Simulation summary

C2 Hf1 Nb1 in P4/mmm / r2SCAN (remark: doubtful: it includes the strain energy of another functional's geometry) / enthalpy of mixing ΔH_mix from the Fm-3m end members HfC and NbC -10.74 meV atom⁻¹